First-principles data

Task: estimate the LAK on r2SCAN geometries result for a Zn atom (bonded to 5 O; 2.66 Å from the defect) at interstitial H (charge +1; as a hydroxyl; nearest metals In at 2.5 Å, Zn at 2.5 Å, Zn at 2.7 Å, Zn at 2.7 Å and In at 2.7 Å) in amorphous InGaZnO4 (cooled at 270 K/ps) (remark: such values missed their lab check; a learned potential made the glass; the sign means little, as η is near 1).
Answer: ⁶⁷Zn quadrupolar coupling constant C_Q -8.9 MHz

Q: What does HSE06 on r2SCAN geometries give for a Zn atom (with a share of the trapped electrons; neighbours O at 1.98, 2.06 and 2.07 Å; nearest metal Zn at 2.61 Å; 1.7 Å from the defect) at an O vacancy (charge 0; the missing O was bonded to 1 In and 3 Zn; nearest metals Zn at 1.7 Å, Zn at 1.8 Å, In at 2.0 Å, Zn at 2.4 Å and In at 3.3 Å) in amorphous In-Zn oxide (In:Zn = 1:3) (remark: such values missed their lab check; a learned potential made the glass)?
A: The ⁶⁷Zn quadrupolar coupling constant C_Q is 11.3 MHz and the asymmetry parameter of the nuclear quadrupole interaction is 0.70.

Task: estimate the LAK on r2SCAN geometries result for a Zn atom (bonded to 4 O; 3.82 Å from the defect) at interstitial H (charge -1; as a hydroxyl; nearest metals Ga at 2.4 Å, Ga at 2.5 Å, Zn at 2.6 Å, Zn at 2.7 Å and In at 2.8 Å) in amorphous InGaZnO_x (In/Ga/Zn molar ratio 1/3/2) (remark: such values missed their lab check; a learned potential made the glass; metals trap two of the electrons, and in HSE06 such forms are almost never as stable as charge +1).
Answer: ⁶⁷Zn quadrupolar coupling constant C_Q 27.2 MHz

Task: estimate the HSE06 on r2SCAN geometries result for a Zn atom (bonded to 4 O; 3.84 Å from the defect) at an O vacancy holding two H (charge 0; as two H on metals; the missing O was bonded to 1 Ga and 3 Zn; nearest metals Ga at 1.9 Å, Zn at 2.0 Å, Zn at 2.0 Å, Zn at 2.3 Å and Ga at 3.4 Å) in amorphous InGaZnO_x (In/Ga/Zn molar ratio 1/3/6) (remark: such values missed their lab check; a learned potential made the glass; the sign means little, as η is near 1).
Answer: ⁶⁷Zn quadrupolar coupling constant C_Q 22.4 MHz

Q: What does HSE06 on r2SCAN geometries give for a Zn atom (neighbours O at 1.92, 2.01 and 2.01 Å; H at 1.66 Å; nearest metal Zn at 2.57 Å; 1.66 Å from the defect) at interstitial H (charge -1; as H on metal; nearest metals Zn at 1.7 Å, Zn at 1.8 Å, Zn at 2.4 Å, Zn at 2.6 Å and Zn at 2.6 Å) in amorphous InGaZnO_x (In/Ga/Zn molar ratio 1/1/4) (remark: such values missed their lab check; a learned potential made the glass; usually not the lowest form at this charge)?
A: The ⁶⁷Zn quadrupolar coupling constant C_Q is -20.7 MHz and the asymmetry parameter of the nuclear quadrupole interaction is 0.31.

Q: What does LAK on r2SCAN geometries give for a Zn atom (bonded to 4 O; 3.48 Å from the defect) at an O vacancy holding one H (charge +1; as H on metal; the missing O was bonded to 1 In and 3 Zn; nearest metals In at 2.0 Å, Zn at 2.1 Å, Zn at 2.2 Å, Zn at 2.7 Å and Zn at 3.2 Å) in amorphous InGaZnO_x (In/Ga/Zn molar ratio 3/1/1) (remark: such values missed their lab check; a learned potential made the glass)?
A: The ⁶⁷Zn quadrupolar coupling constant C_Q is 42.6 MHz.

Task: estimate the LAK on r2SCAN geometries result for a Zn atom (bonded to 4 O; 3.77 Å from the defect) at an O vacancy holding two H (charge +2; as one H on metal and a hydroxyl; the missing O was bonded to 2 In and 2 Zn; nearest metals In at 2.0 Å, Zn at 2.5 Å, In at 2.8 Å, Zn at 3.1 Å and Zn at 3.5 Å) in amorphous InGaZnO_x (In/Ga/Zn molar ratio 1/1/2) (remark: such values missed their lab check; a learned potential made the glass).
Answer: ⁶⁷Zn quadrupolar coupling constant C_Q -18.9 MHz

Q: What does r²SCAN give for a Zn atom (bonded to 3 O; to 4 O without the defect; 2.76 Å from the defect) at interstitial H (charge -1; as a hydroxyl; nearest metals Zn at 2.5 Å, Zn at 2.5 Å, In at 2.5 Å, Zn at 2.6 Å and Zn at 2.8 Å) in amorphous In-Zn oxide (In:Zn = 1:2) (remark: such values missed their lab check; a learned potential made the glass; metals trap two of the electrons, and in HSE06 such forms are almost never as stable as charge +1)?
A: The ⁶⁷Zn quadrupolar coupling constant C_Q is 17.7 MHz and the asymmetry parameter of the nuclear quadrupole interaction is 0.47.

Task: estimate the HSE06 on r2SCAN geometries result for a Zn atom (bonded to 5 O; 2.62 Å from the defect) at an O vacancy holding one H (charge +1; as H on metal; the missing O was bonded to 2 In and 1 Ga; nearest metals In at 2.1 Å, In at 2.4 Å, Zn at 2.6 Å, Ga at 2.7 Å and Zn at 3.1 Å) in amorphous In-Ga-Zn oxide (In:Ga:Zn = 2:1:1) (remark: such values missed their lab check; a learned potential made the glass).
Answer: ⁶⁷Zn quadrupolar coupling constant C_Q 2.1 MHz

Task: estimate the LAK on r2SCAN geometries result for a Zn atom (bonded to 5 O at 1.95 to 2.38 Å) in a-GaZnO (Ga:Zn = 1:2) (quenched structure 2, no defects) (remark: such values missed their lab check; a learned potential made the glass).
Answer: ⁶⁷Zn quadrupolar coupling constant C_Q 23.4 MHz